Calculated properties

| Compound | System | Functional | Remark | Result |
|---|---|---|---|---|
| clean Si(001)-2x1 with its in-plane lattice constant changed by +1.5% | neutral Sn atom on Si's site, slab model with a 2.44 nm² lateral cell | r2SCAN+rVV10 | includes a rearrangement of the surface | mean length of the Sn atom's bonds to the host (in the third atomic layer (under a dimer row)) 2.77 Å |
| H-passivated GaN(0001) (2×2) surface with N adatoms | neutral Sn atom on Ga's site, slab model with a 1.05 nm² lateral cell | r2SCAN+rVV10 | the dopant has lost some of that site's bonds; the polar slab has an unscreened field | average tin–host bond length (tin in the third atomic layer) 2.70 angstrom |